Computed values

KAlS2 [C2/c] was studied in r²SCAN, where its energy at which optical absorption first reaches 10 per micrometre equals 5.058 eV, its reflectance (589 nm) equals 10.95 %, its refractive index at a wavelength of 589 nm equals 1.989, its k (589 nm) equals 0.000, its refractive index at a wavelength of 193 nm equals 2.644 and its k (193 nm) equals 1.150. BaPbO2 [Pmc21] was studied in rSCAN (remark: doubtful), where its conduction-band effective mass equals 0.56 mₑ. the Ir4Al(100) surface [I4/m] (9.0 Å film) was studied in r²SCAN, where its surface formation energy equals 3.2 J/m². Within GGA-PBEsol, the (11-20) surface of MgCo4Ga3 [R-3m] (8.1 Å film) is found to have a work function of 4.6 eV. Ti3NbMn4 [Pmmm] was studied in optB88-vdW, where its DOS within ~0.4 eV of EF equals 1.029 states/eV per atom. Within GGA-PBEsol, the P_O defect (site 1 of 2) in La3YO6 [R-3] (1 in 24) is found to have a ΔE_sub of 6.9 eV. HfZr3Zn2In5 [Pm] was studied in rVV10, where its DOS within ~0.4 eV of EF equals 0.471 states/eV per atom. The Fe_Cr defect in WMo2Cr [P4/mmm] (1 in 8) was studied in GGA-PBEsol, where its DOS within ~0.4 eV of EF equals 0.728 states/eV per atom, its spin polarization near the Fermi level equals 4.05 %, its total magnetic moment per cell equals 2.804 μB and its maximum atom-resolved spin moment equals 2.184 μB. Within PBEsol+D3, the neutral V_Ge defect in GeSiO4 [P-42_1m] (24-atom cell, from the pure elements) (remark: doubtful: it includes the strain energy of another functional's geometry) is found to have a defect formation energy of 11.4 eV. The (110) surface of Rh4Co [I4/m] (8.3 Å film) was studied in HSE, where its total magnetic moment per atom equals 1.5 μB per atom. Within PET-OMat-S (machine-learned potential), ZnInAsTe [R3m] is found to have a C44 of 19.67 GPa, a νH of 0.276, a vL (polycrystal) of 3.746 km/s, a polycrystalline transverse sound velocity of 2.082 km/s and a Debye temperature from elastic constants of 223.0 K. Within r²SCAN, the (100) surface of Cs2TiClBr5 [I4mm] (3.7 Å film) is found to have an ionization potential (IP) of 6.5 eV.